{"formula": "otherwise H-terminated Si(001)-(2×1)", "case": "reaction SiH2Cl2(g) → SiH2Cl* + Cl* (dissociative adsorption; SiH2Cl goes to the Si atom and Cl to the Ge atom) at neighbouring atoms of two dimers in one row (bare Si and bare Ge), surface cell area 2.36 nm²", "xc": "HSE06-D3(BJ)//r²SCAN+rVV10", "remark": "r2SCAN+rVV10 missed its lab check on barriers", "Ea from the adsorbed state [eV]": 0.14, "apparent barrier referenced to separated reactants [eV]": -0.41, "reverse barrier [eV]": 1.75, "effective energy barrier (largest climb from any state to any later state on the path) [eV]": 0.14}
{"formula": "model SiOCH: methylated a-SiO2, 2.8 Si-CH3 nm⁻², 1.4 OH nm⁻²", "case": "reaction O-H* + Si(nPr)(OMe)3 → O-Si(nPr)(OMe)2* + MeOH (Si(nPr)(OMe)3 = trimethoxy(propyl)silane), 1.45 nm² surface unit cell", "xc": "optB88-vdW//r²SCAN+rVV10", "remark": "r2SCAN+rVV10 missed its lab check on barriers; one patch of a glass that a learned potential made; the saddle covers only part of the step; the slab may have a lower form", "activation barrier relative to the adsorbed state [eV]": 1.21, "transition-state energy referenced to the reactants at infinite separation [eV]": -0.05}
{"formula": "mono-F-terminated Si(111), one F per top-layer Si", "case": "etch step (*Si)3SiF + H(g) → (*Si)2SiHF + *Si• (H• breaking the Si-Si back bond), surface unit cell of 1.15 nm²", "xc": "HSE06-D3(BJ)//r²SCAN+rVV10 with a CCSD(T) cluster correction", "remark": "this method missed its lab check on barriers; semilocal DFT tends to lower or remove radicals' barriers; the saddle may be that of another motion", "Ea from the adsorbed state [eV]": 0.04, "energy of the TS referenced to the separated reactants [eV]": 0.03, "overall activation barrier (maximum energy increase from any state to a subsequent one) [eV]": 0.04}
{"formula": "amorphous Si3N4 with 4.3 NH2 and 4.3 NH per nm²", "case": "reaction N-H* + SiH2(NEt2)2 → N-SiH2(NEt2)* + HNEt2 (SiH2(NEt2)2 = bis(diethylamino)silane), 2.33 nm² cell", "xc": "r²SCAN+rVV10", "remark": "this method missed its lab check on barriers; its edge-sharing tetrahedra may be unusually reactive; one patch of a glass that a learned potential made; the slab has a lower form", "activation barrier relative to the adsorbed state [eV]": 1.36, "transition-state energy referenced to the reactants at infinite separation [eV]": 0.45}
{"formula": "clean (111) surface of aluminum", "case": "etch step NF3(g) → F (on 1 Al) + NF2 (on 2 Al) (NF3 breaking its N-F bond), surface unit cell of 1.10 nm²", "xc": "r²SCAN+rVV10", "remark": "not checked against measurements", "Ea from the adsorbed state [eV]": 0.14, "energy of the TS referenced to the separated reactants [eV]": 0.01, "reverse barrier [eV]": 3.98, "overall activation barrier (maximum energy increase from any state to a subsequent one) [eV]": 0.14}
{"formula": "amorphous Ta2O5 with 4.7 OH per nm²", "case": "reaction O-H* + Hf(OtBu)4 → O-Hf(OtBu)3* + tBuOH (Hf(OtBu)4 = tetrakis(tert-butoxo)hafnium), 1.27 nm² cell", "xc": "HSE06-D3(BJ)//r²SCAN+rVV10", "remark": "r2SCAN+rVV10 missed its lab check on barriers; a higher saddle may lie on the way; a lower path may exist; crowded by its periodic images; one patch of a glass that a learned potential made; the slab has a lower form", "activation barrier relative to the adsorbed state [eV]": 0.20, "transition-state energy referenced to the reactants at infinite separation [eV]": -2.30}
{"formula": "clean molybdenum (110) surface", "case": "reaction RuCpEt(CO)2 → Ru(C5H5)(CO)2* + Et* (RuCpEt(CO)2 = dicarbonyl(cyclopentadienyl)(ethyl)ruthenium), 1.12 nm² surface unit cell", "xc": "optB88-vdW//r²SCAN+rVV10", "remark": "r2SCAN+rVV10 missed its lab check on barriers", "activation barrier relative to the adsorbed state [eV]": 0.51, "transition-state energy referenced to the reactants at infinite separation [eV]": -3.18}
{"formula": "clean copper (111) surface", "case": "reaction C5H7O2* + H2O → Hacac + OH* at a full inhibitor layer of acetylacetone (enol) (bound by Hacac → C5H7O2* + ½ H2; 2.7 per nm²), 1.48 nm² surface unit cell", "xc": "rev-vdW-DF2//r²SCAN+rVV10", "remark": "r2SCAN+rVV10 missed its lab check on layers' densities and losses; from a constrained structure, not a true saddle; includes a rearrangement of the surface", "activation barrier relative to the adsorbed state [eV]": 0.63}
{"formula": "α-AlF3(01-12) at its fivefold site", "case": "ligand transfer F* + HCOOH → HCOO* + HF, which hands HCOO to a top Al atom (originally bonded to 5 F), 1.92 nm² cell", "xc": "ωB97M-V//r²SCAN+rVV10", "remark": "r2SCAN+rVV10 missed its lab check on barriers; a lower path may exist", "Ea from the adsorbed state [eV]": 1.74, "energy of the TS referenced to the separated reactants [eV]": -0.35, "reverse reaction barrier with the products still adsorbed [eV]": 1.69}
{"formula": "bare bixbyite In2O3(111)", "case": "reaction Hf(NMe2)4 → Hf(NMe2)3* + NMe2* (dissociative adsorption), surface cell area 1.78 nm²", "xc": "rev-vdW-DF2//r²SCAN+rVV10", "remark": "r2SCAN+rVV10 missed its lab check on barriers; a higher saddle may lie on the way; the saddle covers only a later part of the step", "Ea from the adsorbed state [eV]": 0.73, "apparent barrier referenced to separated reactants [eV]": -1.90, "effective energy barrier (largest climb from any state to any later state on the path) [eV]": 0.73}
{"formula": "H-precovered GaN(0001), reaction site excepted", "case": "reaction C2H5* → H* + C2H4(g) (β-hydride elimination; the group's β H atom goes to a surface Ga atom that is two bonds from its site) at two neighbouring top atoms (Ga-C2H5 and Ga-H), 0.75 ML H coverage, 1.05 nm² surface cell", "xc": "ωB97M-V//r²SCAN+rVV10", "remark": "not checked against measurements", "activation energy barrier (Ea) [eV]": 1.19, "reverse activation barrier measured from the adsorbed final state [eV]": 0.32, "max(Ej − Ei) over all states i and later states j of the reaction path, including the desorbed state [eV]": 1.73}
{"formula": "otherwise H-covered Ge(110)", "case": "reaction Sb(CH3)3(g) → Sb(CH3)2* + CH3* (dissociative adsorption) at two bonded surface atoms (bare Ge and bare Ge), 1.36 nm² cell", "xc": "HSE06-D3(BJ)//r²SCAN+rVV10 with a ωB97M-V cluster correction", "remark": "r2SCAN+rVV10 missed its lab check on barriers; a higher saddle may lie on the way", "Ea from the adsorbed state [eV]": 1.66, "apparent barrier referenced to separated reactants [eV]": 0.35, "reverse barrier [eV]": 2.72}